r2SCAN meta-GGA gives BaMg6Si2 (P4/mmm) a crystal density of 2.67 g/cc, an energy relative to the most stable decomposition products of 34 meV atom⁻¹, an atomization energy per atom of 2.61 eV/atom and a N(EF) of 0.29 per eV per atom.

r2SCAN meta-GGA gives Pd5Ge2 (P4/mmm) a crystal density of 10.43 g/cc, an energy relative to the most stable decomposition products of 55 meV atom⁻¹, an atomization energy per atom of 4.46 eV/atom and a N(EF) of 0.17 per eV per atom.

r2SCAN meta-GGA predicts that Hf2CaN3 (Pnma) has a crystal density of 9.91 g/cc, an energy relative to the most stable decomposition products of 85 meV atom⁻¹, an atomization energy per atom of 6.64 eV/atom and a N(EF) of 0.16 per eV per atom.

r2SCAN meta-GGA gives orthorhombic SnSrO3 (Pnma) a crystal density of 6.37 g/cc, an energy relative to the most stable decomposition products of -39 meV atom⁻¹ and an atomization energy per atom of 5.20 eV/atom. In experiments on it, the density is 6.56 g/cm³ (orthorhombic, powder, X-ray density).

r2SCAN meta-GGA predicts that CaTa2Ir2 (I4/mmm) has a crystal density of 12.72 g/cc, an energy relative to the most stable decomposition products of -17 meV atom⁻¹, an atomization energy per atom of 7.02 eV/atom and a N(EF) of 0.54 per eV per atom.

r2SCAN meta-GGA predicts that GaFeMn (Pnma) has a crystal density of 7.57 g/cc, an energy relative to the most stable decomposition products of 12 meV atom⁻¹, an atomization energy per atom of 3.73 eV/atom and a N(EF) of 0.40 per eV per atom.

r2SCANh predicts that Nb2Ti2SrO6 (P4/mmm) has a crystal density of 5.80 g/cc and an energy relative to the most stable decomposition products of 40 meV atom⁻¹.

r2SCAN meta-GGA gives La2Ni3IrGe4 (P4mm) a crystal density of 8.83 g/cc, an energy relative to the most stable decomposition products of 37 meV atom⁻¹, an atomization energy per atom of 5.17 eV/atom and a N(EF) of 0.59 per eV per atom.

HSE06 hybrid DFT gives Tm4N3S (R-3m) a crystal density of 10.33 g/cc and an energy relative to the most stable decomposition products of 2 meV atom⁻¹.

r2SCAN+rVV10 predicts that HgBi8Ge7Se20 (P3m1) has a crystal density of 7.04 g/cc, an energy relative to the most stable decomposition products of 45 meV atom⁻¹ and an atomization energy per atom of 3.19 eV/atom.

r2SCAN+rVV10 gives In3AgAs2Se2 (P-4m2) a crystal density of 5.66 g/cc, an energy relative to the most stable decomposition products of 11 meV atom⁻¹ and an atomization energy per atom of 3.25 eV/atom.

r2SCAN meta-GGA predicts that cubic HfSrO3 has a crystal density of 7.47 g/cc, an energy relative to the most stable decomposition products of 39 meV atom⁻¹ and an atomization energy per atom of 6.95 eV/atom. Measurements on HfSrO3 (perovskite) find a density of 7.74 g/cm³ (from unit-cell volume).

r2SCAN meta-GGA gives RuRh3Sr8O16 (I-4) a crystal density of 5.91 g/cc, an energy relative to the most stable decomposition products of -12 meV atom⁻¹, an atomization energy per atom of 5.20 eV/atom and a N(EF) of 0.25 per eV per atom.

r2SCAN+U predicts that MoTaO5 (C2/c) has a crystal density of 6.98 g/cc and an energy relative to the most stable decomposition products of 58 meV atom⁻¹.

r2SCAN meta-GGA predicts that BeZn3Te4 (P-43m) has a crystal density of 5.50 g/cc, an energy relative to the most stable decomposition products of 12 meV atom⁻¹ and an atomization energy per atom of 2.69 eV/atom.

r2SCAN meta-GGA predicts that Rb2O2 (Immm) has a crystal density of 3.81 g/cc, an energy relative to the most stable decomposition products of -93 meV atom⁻¹ and an atomization energy per atom of 2.92 eV/atom. As measured, it has a density of 3.65 g/cm³ (orthorhombic).